DFT results

[DFT (PBEsol)] Hf2N5Ti2V in I4mm, no. 107: atomic volume = 10.1 Å^3/atom